{"formula": "tetragonal ZrGeO₄", "sg": "I4₁/a, tetragonal", "case": "Li substitutional on Zr (Li_{Zr}), 1 of 8 replaced", "xc": "r2SCAN+D3(BJ)-ATM", "net magnetic moment of the simulation cell (spin only) [μ_B]": 3, "highest spin moment of any atom [μ_B]": 0.352}
{"formula": "chalcopyrite CdSnAs2", "sg": "I-42d", "case": "Fe substituting for Cd, 1 in 8", "xc": "GAM", "net magnetic moment of the simulation cell (spin only) [μ_B]": 4.073, "highest spin moment of any atom [μ_B]": 3.250}
{"formula": "orthorhombic BaIn₂S₂Se₂", "sg": "Cccm, orthorhombic", "case": "neutral antisite Ba on the In sublattice (Ba_{In}), 28 atoms/cell", "xc": "optB88-vdW", "remark": "doubtful", "net magnetic moment of the simulation cell (spin only) [μ_B]": 0.010, "highest spin moment of any atom [μ_B]": 0.002}
{"formula": "cubic BaSnO3", "sg": "Pm-3m", "case": "Mo substituting for Sn, 1 in 7", "xc": "DFT (r2SCAN)", "net magnetic moment of the simulation cell (spin only) [μ_B]": 1.926}
{"formula": "cubic CmO₂", "sg": "Fm-3m, cubic", "case": "Y substitutional on Cm (Y_{Cm}), 1 of 8 replaced", "xc": "DFT-PBEsol", "net magnetic moment of the simulation cell (spin only) [μ_B]": 41, "highest spin moment of any atom [μ_B]": 5.619}
{"formula": "zinc-blende BeTe", "case": "As substitutional on Be (As_{Be}), 1 of 27 replaced", "xc": "rSCAN", "remark": "doubtful", "net magnetic moment of the simulation cell (spin only) [μ_B]": 0.499, "highest spin moment of any atom [μ_B]": 0.111}
{"formula": "Ca4IrO6", "sg": "R-3c", "case": "In substituting for Ir, 1 in 4", "xc": "DFT (r2SCAN)", "net magnetic moment of the simulation cell (spin only) [μ_B]": 4, "highest spin moment of any atom [μ_B]": 0.672}
{"formula": "wolframite-type NiMoO4", "sg": "P2/c", "case": "Nb substituting for Ni, 1 in 4", "xc": "DFT-PBEsol", "remark": "not the ground state", "net magnetic moment of the simulation cell (spin only) [μ_B]": 3.027, "highest spin moment of any atom [μ_B]": 1.206}
{"formula": "rhombohedral SnSb₂Te₄", "sg": "R-3m, rhombohedral", "case": "Mn substitutional on Sn (Mn_{Sn}), 1 of 4 replaced", "xc": "r2SCAN+rVV10", "net magnetic moment of the simulation cell (spin only) [μ_B]": 5, "highest spin moment of any atom [μ_B]": 4.529}
{"formula": "tetragonal UNCl", "sg": "P4/nmm, tetragonal", "case": "S substitutional on N (S_{N}), 1 of 8 replaced", "xc": "hybrid DFT (HSE06)", "net magnetic moment of the simulation cell (spin only) [μ_B]": 17, "highest spin moment of any atom [μ_B]": 1.740}
{"formula": "trigonal MgCd₂Te₃", "sg": "P3m1, trigonal", "case": "Bi substitutional on Te (Bi_{Te}) (site 3 of 6), 1 of 18 replaced", "xc": "DFT (r2SCAN)", "remark": "doubtful: the moment doesn't fit the electron count, so bands are partly filled on this k-mesh", "net magnetic moment of the simulation cell (spin only) [μ_B]": 0.556, "highest spin moment of any atom [μ_B]": 0.142}
{"formula": "orthorhombic CuC₂N₃", "sg": "Cmcm, orthorhombic", "case": "Fe substitutional on Cu (Fe_{Cu}), 1 of 6 replaced", "xc": "rev-vdW-DF2", "remark": "doubtful", "net magnetic moment of the simulation cell (spin only) [μ_B]": 2.999, "highest spin moment of any atom [μ_B]": 2.774}
{"formula": "monoclinic La₄LuScO₉", "sg": "Cm, monoclinic", "case": "F substitutional on O (F_{O}) (site 7 of 9), 1 of 18 replaced", "xc": "BLYP", "net magnetic moment of the simulation cell (spin only) [μ_B]": 1, "highest spin moment of any atom [μ_B]": 0.302}
{"formula": "β-MgMoO4", "sg": "C2/m", "case": "Ge substituting for O (site 2 of 5), 1 in 32", "xc": "HLE16", "net magnetic moment of the simulation cell (spin only) [μ_B]": 2, "highest spin moment of any atom [μ_B]": 0.969}
{"formula": "GdTaO4", "sg": "P2/c", "case": "Te substituting for Ta, 1 in 4", "xc": "DFT (r2SCAN)", "net magnetic moment of the simulation cell (spin only) [μ_B]": 27, "highest spin moment of any atom [μ_B]": 6.749}
{"formula": "triclinic TiN₃Cl₃", "sg": "P-1, triclinic", "case": "O substitutional on Cl (O_{Cl}) (site 3 of 3), O doping level: 8.33%", "xc": "r2SCAN+D3(BJ)", "net magnetic moment of the simulation cell (spin only) [μ_B]": 1, "highest spin moment of any atom [μ_B]": 0.487}
{"formula": "monoclinic CdZnGeO₄", "sg": "Cm, monoclinic", "case": "N substitutional on O (N_{O}) (site 4 of 8), N doping level: 6.25%", "xc": "r2SCAN+rVV10", "net magnetic moment of the simulation cell (spin only) [μ_B]": 1, "highest spin moment of any atom [μ_B]": 0.565}
{"formula": "rhombohedral Pb₂SnBr₆", "sg": "R-3m, rhombohedral", "case": "neutral antisite Pb on the Br sublattice (Pb_{Br}) (site 2 of 3), 36 atoms/cell", "xc": "DFT (LDA)", "net magnetic moment of the simulation cell (spin only) [μ_B]": 3, "highest spin moment of any atom [μ_B]": 1.603}
{"formula": "monoclinic Lu₂Ge₂O₇", "sg": "C2/m, monoclinic", "case": "neutral vacant Lu site (Va_{Lu}), 33 atoms/cell", "xc": "DFT (r2SCAN)", "net magnetic moment of the simulation cell (spin only) [μ_B]": 3, "highest spin moment of any atom [μ_B]": 0.528}
{"formula": "cubic CuBC₄N₄", "sg": "P-43m, cubic", "case": "Sn substitutional on B (Sn_{B}), 1 of 4 replaced", "xc": "DFT (r2SCAN)", "net magnetic moment of the simulation cell (spin only) [μ_B]": 1, "highest spin moment of any atom [μ_B]": 0.039}
{"formula": "TiV₂Se₆", "case": "neutral antisite Ti on the vanadium sublattice (Ti_{V}) in a sheet, 27 atoms/cell", "xc": "HISS", "remark": "doubtful", "net magnetic moment of the simulation cell (spin only) [μ_B]": 6.998}
{"formula": "orthorhombic Mn₂HfWO₈", "sg": "Cmmm, orthorhombic", "case": "N substitutional on O (N_{O}) (next to 2 Mn and 1 W), 1 of 16 replaced", "xc": "PBEsol+U", "remark": "not the ground state", "net magnetic moment of the simulation cell (spin only) [μ_B]": 15, "highest spin moment of any atom [μ_B]": 3.737}
{"formula": "In6NP5", "sg": "P3m1", "case": "Si substituting for N, 1 in 4", "xc": "DFT (r2SCAN)", "remark": "doubtful: the moment doesn't fit the electron count, so bands are partly filled on this k-mesh", "net magnetic moment of the simulation cell (spin only) [μ_B]": 1.202, "highest spin moment of any atom [μ_B]": 0.290}
{"formula": "orthorhombic SiS₂", "case": "vanadium substitutional on Si, 1 of 12 replaced", "xc": "DFT (LDA)", "net magnetic moment of the simulation cell (spin only) [μ_B]": 1, "highest spin moment of any atom [μ_B]": 1.111}
{"formula": "orthorhombic MgZnSiO₄", "sg": "Pmc2₁, orthorhombic", "case": "neutral vacant Mg site (Va_{Mg}), 28 atoms/cell", "xc": "DFT-PBEsol", "remark": "doubtful", "net magnetic moment of the simulation cell (spin only) [μ_B]": 0.289, "highest spin moment of any atom [μ_B]": 0.053}
{"formula": "orthorhombic LiB₆C", "sg": "Amm2, orthorhombic", "case": "neutral vacant B site (Va_{B}) (site 2 of 5), 64 atoms/cell", "xc": "DFT (r2SCAN)", "net magnetic moment of the simulation cell (spin only) [μ_B]": 1, "highest spin moment of any atom [μ_B]": 0.281}
{"formula": "orthorhombic AgAlO₂", "sg": "Pna2₁, orthorhombic", "case": "Cu substitutional on Al (Cu_{Al}), 1 of 8 replaced", "xc": "DFT-PBEsol", "net magnetic moment of the simulation cell (spin only) [μ_B]": 2, "highest spin moment of any atom [μ_B]": 0.740}
{"formula": "monoclinic Cd₃ZnTe₄", "sg": "Pm, monoclinic", "case": "neutral vacant Cd site (Va_{Cd}) (site 3 of 3), 32 atoms/cell", "xc": "DFT-PBEsol", "remark": "doubtful", "net magnetic moment of the simulation cell (spin only) [μ_B]": 0.444, "highest spin moment of any atom [μ_B]": 0.069}
{"formula": "monoclinic KGaCr₂O₈", "sg": "C2/m, monoclinic", "case": "N substitutional on O (N_{O}) (site 1 of 3), 1 of 24 replaced", "xc": "DFT-PBEsol", "net magnetic moment of the simulation cell (spin only) [μ_B]": 1, "highest spin moment of any atom [μ_B]": 0.508}
{"formula": "triclinic Zn₈SSe₇", "sg": "P1, triclinic", "case": "Fe substitutional on Zn (Fe_{Zn}) (site 3 of 6), 1 of 24 replaced", "xc": "r2SCAN+rVV10", "net magnetic moment of the simulation cell (spin only) [μ_B]": 4, "highest spin moment of any atom [μ_B]": 3.430}
{"formula": "MgV2O5", "sg": "Cmcm", "case": "Cd substituting for V, 25% Cd", "xc": "PBEsol+U", "net magnetic moment of the simulation cell (spin only) [μ_B]": 1, "highest spin moment of any atom [μ_B]": 0.558}
{"formula": "rhombohedral MgSc₂SnO₆", "sg": "R3, rhombohedral", "case": "Cu substitutional on Mg (Cu_{Mg}), 1 of 4 replaced", "xc": "DFT (r2SCAN)", "net magnetic moment of the simulation cell (spin only) [μ_B]": 1, "highest spin moment of any atom [μ_B]": 0.683}